{"formula": "Li diffusion along the Σ5 (210)[001] symmetric tilt grain boundary in fcc Rh", "xc": "DFT-PBEsol", "remark": "the same calculation in r2SCAN missed its lab check", "energy barrier for migration along [001] of the pair formed by Li on a Rh site and a Rh vacancy [eV]": 1.42, "energy barrier for migration along [1-20] of the pair formed by Li on a Rh site and a Rh vacancy [eV]": 1.82, "Em of the Li interstitial/interstitialcy along [001] [eV]": 1.53, "Em of the Li interstitial/interstitialcy along [1-20] [eV]": 2.01}